When a substitutional Ta impurity at the vanadium site in Ti2VMo5 (space group I4/mmm) (1 in 4) is calculated with DFT-PBEsol, the ΔE_sub is -0.17 eV.

We ran hybrid DFT (HSE06) on W2Ir3RhAl2 (space group I4mm) and found that its volume is 13.9 Å³/atom.

When a substitutional C impurity at the B site in Sc2Rh5CuB2 (space group P4/mbm) (1 in 8) is calculated with hybrid DFT (HSE06), the ΔE_sub is 1.96 eV.

We ran r2SCAN+D3(BJ) on a neutral Al-on-Y antisite defect (site 2 of 2) in Y2Sc3AlN6 (space group Pm) (24-atom cell, from the pure elements) and found that its defect formation enthalpy ΔHf is 1.78 eV.

We ran DFT (r2SCAN) on a substitutional Fe impurity at the Si site in A15 trichromium silicide (1 in 8) and found that its lattice parameter a is 4.484 angstrom, its doped-site bond distance d_avg, averaged over the 12 nearest neighbours is 2.509 angstrom and its lattice volume change on a per-atom basis is 0.271 %.

When the (100) surface of NaNpCO5 (space group Pmn21) (4.9 Å film) is calculated with hybrid DFT (HSE06), the calculated energy gap is 3.57 eV.

We ran hybrid DFT (HSE06) on Ag substituting for Pd (next to 2 Pd, 6 Ru and 4 Ta) in Ta2Ru3Pd3 (space group Pmmm) (1 in 12) and found that its ΔE_sub is 1.61 eV.

When calcium silicon nitride (space group Pna21) is calculated with DFT (r2SCAN), the calculated widest gap in the density of states around EF is 3.909 eV and the calculated gap between the highest occupied and lowest unoccupied levels is 3.909 eV. When CaSiN2 (orthorhombic, Pbca) is measured, the optical gap is 4.16 eV (powder, diffuse reflection spectrum).

When Pb substituting for Cd in zinc-blende CdSe (space group F-43m) (1 in 16) is calculated with hybrid DFT (HSE06), the calculated widest gap in the density of states around EF is 1.258 eV and the calculated gap between the highest occupied and lowest unoccupied levels is 1.258 eV. Experiment gives undoped CdSe (zinc blende, F-43m) a band gap of 1.71 eV.

When RuAl2 (space group Fddd) is calculated with SevenNet-l3i5 (machine-learned potential), the formation energy from the elements is -0.74 eV atom⁻¹.

When Ta6Co7 (space group R-3m) is calculated with hybrid DFT (HSE06), the density of electronic states g(E) within roughly 0.4 eV on either side of the Fermi level is 0.645 states/eV per atom.

We ran rev-vdW-DF2 on a two-dimensional (2D) nanosheet of FeCoPI (space group Pmm2) (3 layers) and found that its energy of cleavage is 0.62 J/m2.